Computed values

Ba₂BiNbO₆ (space group #148) by LDA (remark: doubtful: it includes the strain energy of another functional's geometry) => heat of formation -2.8 eV/atom
MgSnP₂ (space group #122) by r²SCAN => cell volume per atom 25 Å³/atom